DFT results

1. cubic Cu3 Li1 (No. 221), +1.2% shear, axes [110] and [001]: SevenNet-0 (machine-learned potential) strain energy per atom 0.324 meV/atom, τ 0.729 GPa